Calculated properties

| compound | case | theory | remark | infrared intensity (per cell, summed over both in-plane directions) [km/mol] |
|---|---|---|---|---|
| a-SiO2 terminated by OH at an areal density of 4.1 nm⁻² | band of the bend of OH bonded to Si (mixed with the Si-O stretch of OH bonded to Si; the lower in wavenumber of 2 such; one mode per cell) at the reacting site before the step O-SiHCl2* + H2O → O-SiHCl(OH)* + HCl (earlier: SiHCl3 binds at O-H and loses Cl as HCl), 1.5 nm² cell | GGA-PBEsol | not checked against measurements; one small patch, and a learned potential made the glass; rough, from few k-points | 32 |